With ωB97M-V//r2SCAN+rVV10, we obtain for the reaction Mo(cht)(CO)2* + H2 → MoH(CO)2(cht·H)* on β-Si3N4(0001) with 6.0 OH and 6.0 NH per nm², carrying the product of Mo(cht)(CO)3 → Mo(cht)(CO)2* + CO (1.50 nm² cell) (remark: not checked against measurements; an approximate top, which may be no true saddle; the precursor's own reaction is doubtful; the slab has a lower form) an activation energy from the adsorbed state of 1.53 eV and an energy of the transition state with respect to the separated reactants of 1.44 eV.

With r2SCAN+rVV10, we obtain for the reaction O-[C5H10F3Si]* + Ru(EtCp)2 → O-Ru(EtCp)* + [C5H10F3Si]EtCp (Ru(EtCp)2 = bis(ethylcyclopentadienyl)ruthenium) at a full inhibitor layer of (dimethylamino)dimethyl(3,3,3-trifluoropropyl)silane (bound by SiMe2(C2H4CF3)(NMe2) + H* → SiC5H10F3* + C2H7N; 2.1 per nm²) on amorphous SiO₂ with 4.1 OH/nm² (1.45 nm² cell) (remark: not checked against measurements; one patch of a glass that a learned potential made; the slab has a lower form) a ΔE, separated reactants → adsorbed products of 2.45 eV and a reaction energy to the fully separated products, referenced to the separated reactants of 3.79 eV.

With transition-state theory on rev-vdW-DF2//r2SCAN+rVV10, we obtain for (cyclopentadienyl)indium adsorbed on a full inhibitor layer of aniline (bound by aniline → C6H6N* + ½ H2; 2.6 per nm²), less one molecule per cell, on bare Mo(110) surface (1.54 nm² cell) (remark: not checked against measurements; with estimated vibrations) an Arrhenius activation energy for molecular desorption (250 °C) of 1.71 eV, a 150 °C rate constant for desorption as the intact molecule, as log10(k/s⁻¹) of -2.9, a 250 °C rate constant for desorption as the intact molecule, as log10(k/s⁻¹) of 1.0 and a 350 °C rate constant for desorption as the intact molecule, as log10(k/s⁻¹) of 3.6.

With optB88-vdW//r2SCAN+rVV10, we obtain for the reaction CCTBA → C12H9Co2O6* + H* (by C-H scission; CCTBA = dicobalt hexacarbonyl tert-butylacetylene) at a full inhibitor layer of (dimethylamino)trimethylsilane (bound by SiMe3(NMe2) → SiC5H14N* + ½ H2; 1.9 per nm²) on bare Ru(0001) surface (1.57 nm² cell) (remark: not checked against measurements; other bonds change too; the inhibitors move aside, over an unknown barrier) a ΔE, separated reactants → adsorbed products of -2.40 eV.

Calculations on the reaction Ru(cymene)* + H2 → RuH(cymene)* + H* (with that H on an atom that held the fragment) on amorphous MoO3 with 4.1 OH per nm² (a model of molybdenum's native oxide), carrying the product of Ru(cymene)(chd) → Ru(cymene)* + chd (1.46 nm² cell) with r2SCAN+rVV10 (remark: not checked against measurements; a lower path may exist; from a constrained structure, not a true saddle; one patch of a glass that a learned potential made; the precursor's own reaction is doubtful) yield an energy of the transition state with respect to the separated reactants of 0.15 eV.

Calculations on MoO2Cl2 adsorbed on a full inhibitor layer of butanethiol (bound by BuSH → C4H9S* + ½ H2; 6.1 per nm²), less one molecule per cell, on bare Cu(111) surface (1.48 nm² cell) with transition-state theory on rev-vdW-DF2//r2SCAN+rVV10 (remark: not checked against measurements; the inhibitors move aside, over an unknown barrier; with estimated vibrations) yield a 400 °C rate constant for desorption as the intact molecule, as log10(k/s⁻¹) of 12.1 and a 550 °C rate constant for desorption as the intact molecule, as log10(k/s⁻¹) of 13.0.

Calculations on MoOF4 adsorbed on bare TaN(100) (cubic, distorted) (1.54 nm² cell) with rev-vdW-DF2//r2SCAN+rVV10 (remark: not checked against measurements; a structure isn't fully relaxed; its electronic state is in doubt; the ideal slab's distortion is peculiar to this cell) yield a molecular adsorption energy (negative if bound) of -5.60 eV.

Calculations on the reaction MoH2(C5H5)* + H2 → MoH3* + CpH on amorphous Al2O3 with 7.2 OH per nm², carrying the product of O-H* + MoCp2H2 → O-MoH2(C5H5)* + CpH (1.11 nm² cell) with r2SCAN+rVV10 (remark: one patch of a glass that a learned potential made; the slab has a lower form) yield a d_TS(H–C) of the bond formed in the reaction of 1.12 Å, a d_TS(Mo–H) of the bond formed in the reaction of 1.81 Å, a transition-state distance of the cleaved H-H bond of 2.15 Å and a TS imaginary frequency (lower bound) of 236 1/cm.

Calculations on the reaction Si-H* + SiH3Cl → Si-Cl* + SiH4 on H-covered Si₀.₅Ge₀.₅(100)-(2×1) in which both atoms of every dimer carry one H each (1.22 nm² cell) with optB88-vdW//r2SCAN+rVV10 (remark: not checked against measurements; one random arrangement of the alloy) yield a ΔE, separated reactants → adsorbed products of -0.35 eV, a reaction energy to the fully separated products, referenced to the separated reactants of -0.14 eV and an energy of desorption of the volatile product of 0.21 eV.

Calculations on the reaction Si3H8 → SiH(SiH3)2* + H* (opening one of the surface's Si-Si bonds) on Si(110) slab with one H adsorbed on each Si atom of the top layer (1.25 nm² cell, gas at 10 Pa) with transition-state theory on ωB97M-V//r2SCAN+rVV10 (remark: r2SCAN+rVV10 missed its lab check on sticking probabilities; with estimated vibrations) yield a log10 of the rate constant from the adsorbed state in s⁻¹ at 250 °C of -15.1.

With rev-vdW-DF2//r2SCAN+rVV10, we obtain for the reaction [C6H5N]H* + WOCl4 → [C6H5N]WOCl3* + HCl at a full inhibitor layer of aniline (bound by aniline → C6H6N* + ½ H2; 4.5 per nm²), less one molecule per cell, on bare TiN(100) (1.78 nm² cell) (remark: not checked against measurements) a reaction energy to the fully separated products, referenced to the separated reactants of -2.18 eV.

With transition-state theory on optB88-vdW//r2SCAN+rVV10, we obtain for the reaction Ru(dmbd)(CO)3 → Ru(dmbd)(CO)2* + CO (Ru(dmbd)(CO)3 = tricarbonyl(2,3-dimethylbutadiene)ruthenium) on (0001) face of 4H-SiC with a single OH on every outermost silicon (0.98 nm² cell, gas at 10 Pa) (remark: r2SCAN+rVV10 missed its lab check on sticking probabilities; from a constrained structure, not a true saddle; on the hexagonally stacked one of this polytype's two terraces; with estimated vibrations) an Arrhenius activation energy E_a with the adsorbed state as initial state, T = 250 °C of 1.95 eV, a log10 of the rate constant from the adsorbed state in s⁻¹ at 250 °C of -7.7 and a log10 of the reaction probability per surface collision at 250 °C of -19.6.

With optB88-vdW//r2SCAN+rVV10, we obtain for the reaction [C2H3O2]* + Hf(MeCp)2Me2 → Me* + [C2H3O2]Hf(MeCp)2Me* (Hf(MeCp)2Me2 = dimethylbis(methylcyclopentadienyl)hafnium) at a full inhibitor layer of acetic acid (bound by AcOH → C2H3O2* + ½ H2; 7.4 per nm²), less one molecule per cell, on bare W(110) surface (1.48 nm² cell) (remark: not checked against measurements; from a constrained structure, not a true saddle) an energy of the transition state with respect to the separated reactants of 3.86 eV.

Calculations on the reaction O-H* + HfCl4 → O-HfCl3* + HCl at a full inhibitor layer of hexafluoroacetylacetone (enol) (bound by Hhfac + OH* → C5HO2F6* + H2O; 2.5 per nm²), less one molecule per cell, on amorphous HfO₂ with 6.7 OH/nm² (1.19 nm² cell) with optB88-vdW//r2SCAN+rVV10 (remark: not checked against measurements; one patch of a glass that a learned potential made; the reference layer relaxed to a lower form) yield an energy of the transition state with respect to the separated reactants of -0.86 eV, an activation energy from the adsorbed state of 0.56 eV, a ΔE_TS = E_TS(with inhibitor) − E_TS(without inhibitor), best site on each surface of 0.63 eV, a ΔE, separated reactants → adsorbed products of -1.08 eV and a reaction energy to the fully separated products, referenced to the separated reactants of -0.48 eV.

With transition-state theory on optB88-vdW//r2SCAN+rVV10, we obtain for the reaction Ru(EtCp)2 → Ru(EtCp)* + EtCp* (Ru(EtCp)2 = bis(ethylcyclopentadienyl)ruthenium) at a full inhibitor layer of aniline (bound by aniline → C6H6N* + ½ H2; 3.0 per nm²) on bare Rh(111) surface (0.99 nm² cell, gas at 10 Pa) (remark: not checked against measurements; an unconfirmed saddle; crowded by its periodic images; its electronic state is in doubt; r2SCAN+rVV10's magnetism here may be an artefact; the inhibitors move aside, over an unknown barrier; with estimated vibrations) a log10 of the rate constant from the adsorbed state in s⁻¹ at 250 °C of -23.7.

With transition-state theory on rev-vdW-DF2//r2SCAN+rVV10, we obtain for the reaction [C2H3O2]H* + Ru(EtCp)2 → [C2H3O2]Ru(EtCp)* + EtCpH (Ru(EtCp)2 = bis(ethylcyclopentadienyl)ruthenium) at a full inhibitor layer of acetic acid (bound by AcOH + OH* → C2H3O2* + H2O; 3.9 per nm²) on amorphous Ta₂O₅ with 4.7 OH/nm² (1.27 nm² cell, gas at 10 Pa) (remark: not checked against measurements; one patch of a glass that a learned potential made; the reference layer relaxed to a lower form; the slab has a lower form; with estimated vibrations) a base-10 logarithm of the product desorption rate constant in s⁻¹ at 250 °C of 10.1.

Calculations on the initial uptake of (1-ethyl-1,4-cyclohexadiene)(ethylbenzene)ruthenium with no inhibitor on bare Ru(0001) versus α-cristobalite SiO2(101) with 4.9 Si-H per nm² (precursor at 10 Pa) with transition-state theory on r2SCAN+rVV10 (no better than guessing on published processes) (remark: this method missed its lab check on sticking probabilities; first steps on ideal surfaces, not a film's selectivity; this approach missed its lab check on selectivity; uptake on H-terminated cristobalite is rough; uptake on Ru(0001) may be too high) yield a log10 of the uptake rate on Ru(0001) over that on H-terminated cristobalite (350 °C) of 12.2.

With transition-state theory on r2SCAN+rVV10, we obtain for the reaction Mo(NtBu)2(NMe2)* + H2 → MoH(NtBu)(NHtBu)(NMe2)* (with further changes of bonds) on a-TiO₂ with chemisorbed Mo(NtBu)2(NMe2) (OH: 4.1 nm⁻², bound through O, formed from Mo(NtBu)2(NMe2)2 + O-H* with HNMe2 released) (1.46 nm² cell, gas at 10 Pa) (remark: not checked against measurements; one patch of a glass that a learned potential made; other bonds change too; the precursor's own reaction is doubtful; the product can fall back, so it assumes a further step that takes 1 s; with estimated vibrations) a log10 of the net rate per site in s⁻¹ at 150 °C, ignoring competing reactions of -3.3, a log10 of the net rate per site in s⁻¹ at 250 °C, ignoring competing reactions of -3.2, a log10 of the net rate per site in s⁻¹ at 350 °C, ignoring competing reactions of -4.6 and a log10 of the net rate per site in s⁻¹ at 450 °C, ignoring competing reactions of -5.6.

Calculations on tetrakis(ethylmethylamido)hafnium adsorbed on W-terminated WC(0001), bare (0.88 nm² cell, gas at 10 Pa) with transition-state theory on r2SCAN+rVV10 (remark: not checked against measurements; a lower, reacted state exists; crowded by its periodic images) yield a log10 θ_eq of the intact molecule at 250 °C, neglecting reactions of 0.0.

With HSE06-D3(BJ)//r2SCAN+rVV10, we obtain for the reaction Ru(CO)3(tmm·H)* + H2 → RuH(CO)3* + tmm·H2 on amorphous WO3 with 4.1 OH per nm² (a model of tungsten's native oxide), carrying the product of O-H* + Ru(tmm)(CO)3 → O-Ru(CO)3(tmm·H)* (1.46 nm² cell) (remark: not checked against measurements; a higher saddle may lie on the way; an approximate top, which may be no true saddle; one patch of a glass that a learned potential made) an activation energy from the adsorbed state of 1.25 eV and an energy of the transition state with respect to the separated reactants of 1.15 eV.

Calculations on MoO2Cl2 adsorbed on a full inhibitor layer of butylphosphonic acid (bound by BuPO3H2 → PC4H10O3* + ½ H2; 5.4 per nm²) on bare Co(0001) surface (1.47 nm² cell, gas at 10 Pa) with transition-state theory on rev-vdW-DF2//r2SCAN+rVV10 (remark: not checked against measurements; with estimated vibrations) yield a log10 θ_eq of the intact molecule at 400 °C, neglecting reactions of -10.6.

Calculations on bis(ethylcyclopentadienyl)ruthenium adsorbed on pristine NiAl(110) (0.92 nm² cell, gas at 10 Pa) with transition-state theory on rev-vdW-DF2//r2SCAN+rVV10 (remark: not checked against measurements; crowded by its periodic images) yield a log10 θ_eq of the intact molecule at 250 °C, neglecting reactions of -5.3.

With r2SCAN+rVV10, we obtain for tricarbonyl(cycloheptatriene)molybdenum adsorbed on hydroxylated m-ZrO₂(-111) with 4.5 × 10¹⁴ bridging OH/cm² (1.33 nm² cell) (remark: not checked against measurements; a lower, reacted state exists; includes a rearrangement of the surface) a molecular adsorption energy (negative if bound) of -1.14 eV.

With transition-state theory on rev-vdW-DF2//r2SCAN+rVV10 (no better than guessing on published processes), we obtain for the initial uptake of bis(ethylcyclopentadienyl)ruthenium with no inhibitor on Ge(100)-(2×1), with one H on each dimer atom versus methylated amorphous SiO2 (a model of SiOCH), with 2.8 Si-CH3 and 1.4 OH per nm² (precursor at 10 Pa) (remark: this method missed its lab check on sticking probabilities; first steps on ideal surfaces, not a film's selectivity; one patch of a glass that a learned potential made; the limits are for a further step that takes 1 s or no time; the slab may have a lower form; this approach missed its lab check on selectivity; uptake on SiOCH may be too high) a lower-bound log10 uptake selectivity (rate on H-terminated Ge over rate on SiOCH) at 150 °C of -0.7 and an upper limit of log10 selectivity (ratio of uptake rates) for H-terminated Ge over SiOCH at 150 °C of 2.2.

With r2SCAN+rVV10, we obtain for the reaction O-H* + HfCp(NMe2)3 → O-Hf(NMe2)3* + CpH (HfCp(NMe2)3 = (cyclopentadienyl)tris(dimethylamido)hafnium) on amorphous InGaZnO4 with 6.9 OH per nm² (1.16 nm² cell) (remark: crowded by its periodic images; one patch of a glass that a learned potential made; the slab has a lower form) a d_TS(H–C) of the bond formed in the reaction of 1.37 Å, a d_TS(Hf–O) of the bond formed in the reaction of 2.44 Å, an O–H separation at the saddle point for the bond that breaks of 1.29 Å, a smallest of the 5 scissile hafnium–carbon bond distances at the transition state of 2.78 Å, a longest hafnium–carbon distance in the transition state among the 5 such bonds broken in the reaction of 4.08 Å and a TS imaginary frequency (lower bound) of 1059 1/cm.

With optB88-vdW//r2SCAN+rVV10, we obtain for bis(ethylcyclopentadienyl)ruthenium adsorbed on a full inhibitor layer of aniline (bound by aniline + OH* → C6H6N* + H2O; 3.3 per nm²) on hexagonal-phase La₂O₃(0001) hydroxylated to 10.0 OH groups/nm² (1.20 nm² cell) (remark: not checked against measurements; the slab has a lower form; the surface has many forms, and lower ones may exist) a molecular adsorption energy (negative if bound) of -0.99 eV.

With r2SCAN+rVV10, we obtain for the reaction O-H* + RuCp2 → O-Ru(C5H5)* + CpH (RuCp2 = bis(cyclopentadienyl)ruthenium) on amorphous Si₂N₂O with surface coverages of 1.7 nm⁻² for NH₂, 3.4 nm⁻² for OH and 3.4 nm⁻² for NH (1.18 nm² cell) (remark: one patch of a glass that a learned potential made; the slab has a lower form) a d_TS(H–C) of the bond formed in the reaction of 1.19 Å, a d_TS(Ru–O) of the bond formed in the reaction of 2.69 Å, an O–H separation at the saddle point for the bond that breaks of 1.52 Å, a smallest of the 5 scissile ruthenium–carbon bond distances at the transition state of 2.18 Å, a longest ruthenium–carbon distance in the transition state among the 5 such bonds broken in the reaction of 2.42 Å and a TS imaginary frequency (lower bound) of 486 1/cm.